LiSrP [P4/nmm] by GAM -> enthalpy of formation -0.55 eV atom⁻¹
thortveitite-type scandium pyrogermanate, (100)-plane biaxial strain: -1.5% by MACE-MPA-0+D3(BJ) (machine-learned potential) -> lowest optical-branch frequency at the BZ center (negative for an imaginary mode) -51.93 cm⁻¹
Nb2ZrTiS4Se4 [C2/m] by r2SCAN+D3(BJ)-ATM -> density of states within about 0.4 eV of the Fermi energy 0.473 states/eV per atom
Mg4Ag3PtSb4 [P-43m] by DFT (PBEsol) -> volume per atom 22.0 Å^3/atom
Sc3AuIn2 [P4/mmm] by HSE12 -> volume per atom 21.5 Å^3/atom
chalcopyrite zinc tin nitride, (001)-plane biaxial strain: +1% by DFT (PBEsol) -> lowest optical-branch frequency at the BZ center (negative for an imaginary mode) 138.5 cm⁻¹
Li2TlAlSe2S2 [C2] by DFT (PBEsol) -> Debye temperature from elastic wave velocities 230.8 K
SrZnCuGe2 [I-4m2] by PET-OMAD-S (machine-learned potential) -> enthalpy of formation -0.42 eV atom⁻¹
V3TiRh2 [P4mm] by r2SCAN meta-GGA (remark: without LO-TO splitting) -> highest phonon wavenumber at q = 0 (without LO–TO splitting) 329 cm⁻¹
IrGa [P63/mmc] by HSE06 hybrid DFT -> calculated bandgap 0.00 eV
Mg3Pb3Se5Te [P3m1] by HSE06 hybrid DFT -> enthalpy of formation -0.86 eV atom⁻¹
Mg6Au2Pd [P-3m1] by rMS-RPBEl -> volume per atom 18.7 Å^3/atom